Computed values

When Mg6InGa5 in Immm, no. 71 is calculated with r2SCAN, the mean Mg Bader volume is 6.9 Å^3, the mean In Bader volume is 33.8 Å^3 and the mean Ga Bader volume is 30.9 Å^3.